crystal  system  method  remark  result
a 6-atom Pd cluster on Ir(111)  lowest form found, unreacted with the surface  RPBE  the same calculation in r2SCAN+rVV10 missed its lab check; a larger cell may hold a lower, longer shape; this method wrongly makes the bulk metal magnetic  E/atom above the bulk metal -0.03 eV
Ir_4 cluster on the clean m-WO<sub>3</sub>(001) surface  lowest-energy isomer identified, without surface reaction  r2SCAN+rVV10  this method missed its lab check  E/atom above the bulk metal 2.56 eV; energy released per atom on forming the adsorbed cluster from free gas-phase atoms (positive if exothermic) 5.02 eV; fragmentation energy, N → 2 + 2 atoms, both fragments adsorbed 3.43 eV
a 4-atom Al cluster on monolayer 1T-SnS2  lowest form found, unreacted with the surface  r2SCAN+rVV10  this method missed its lab check; rests on an intact structure that is metastable against reacting with the surface; the flat form isn't level  E/atom above the bulk metal 0.69 eV; energy released per atom on forming the adsorbed cluster from free gas-phase atoms (positive if exothermic) 3.05 eV; fragmentation energy, N → 2 + 2 atoms, both fragments adsorbed 2.17 eV
clean α-MoO<sub>3</sub>(010) surface with an adsorbed Co_2 cluster  lowest-energy isomer identified, without surface reaction  r2SCAN+rVV10  this method missed its lab check; may include a change of the surface itself; an atom lies within the surface; the reference is hcp Co, though this method puts fcc lower  E/atom above the bulk metal 0.92 eV
4-atom zinc cluster on the bare (0001) face of β-Si<sub>3</sub>N<sub>4</sub>  lowest-energy isomer identified, without surface reaction  rev-vdW-DF2  the same calculation in r2SCAN+rVV10 missed its lab check; the surface is metastable, as it has a lower form  E/atom above the bulk metal -0.43 eV; energy released per atom on forming the adsorbed cluster from free gas-phase atoms (positive if exothermic) 1.54 eV; fragmentation energy, N → 2 + 2 atoms, both fragments adsorbed 1.37 eV